We ran r2SCAN on PuTa2Ru3 (P-3m1) (remark: the magnetic order is undecided) and found that its largest atomic moment is 4.51 μB, its magnetisation is 0.50 T and its size of the spin polarisation at Fermi level is 11 %.

When alpha-FeF<sub>3</sub> is calculated with r2SCAN+U, the largest atomic moment is 4.08 μB, the magnetisation is 0.00 T and the lead of parallel spins over the best other order is -135 meV per magnetic atom. As measured, it has an ordered moment of 4.45 μB (rhombohedral, for Fe, neutron diffraction) and a saturation magnetisation of 0.004 T (300 K).

When V7O13 (P-1) is calculated with r2SCAN+U, the largest atomic moment is 1.35 μB, the magnetisation is 0.52 T, the size of the spin polarisation at Fermi level is 100 % and the lead of parallel spins over the best other order is 5 meV per magnetic atom.

When tetragonal Ba<sub>4</sub>Mo<sub>3</sub>O<sub>10</sub> (I4/mmm) is calculated with r2SCAN+U, the largest atomic moment is 1.06 μB, the magnetisation is 0.00 T and the lead of parallel spins over the best other order is -142 meV per magnetic atom.

When LiNb8O14 (Pmc21) is calculated with r2SCAN (remark: the magnetic order is undecided), the largest atomic moment is 0.07 μB, the magnetisation is 0.04 T and the size of the spin polarisation at Fermi level is 79 %.

When orthorhombic Ca<sub>5</sub>V<sub>3</sub>O<sub>12</sub> (Pnma) is calculated with r2SCAN (remark: the magnetic order is undecided), the largest atomic moment is 0.35 μB, the magnetisation is 0.04 T, the size of the spin polarisation at Fermi level is 100 % and the lead of parallel spins over the best other order is 0.0 meV per magnetic atom.

We ran r2SCAN on trigonal Co<sub>2</sub>Ni<sub>2</sub>Cu (P-3m1) (remark: the magnetic order is undecided) and found that its largest atomic moment is 1.93 μB, its magnetisation is 0.00 T, its size of the spin polarisation at Fermi level is 0.00 % and its lead of parallel spins over the best other order is 0.0 meV per magnetic atom.

When rhombohedral LaNi<sub>3</sub> (R-3m) is calculated with r2SCAN (remark: the magnetic order is undecided), the largest atomic moment is 0.19 μB, the magnetisation is 0.06 T, the size of the spin polarisation at Fermi level is 53 % and the lead of parallel spins over the best other order is 0.0 meV per magnetic atom.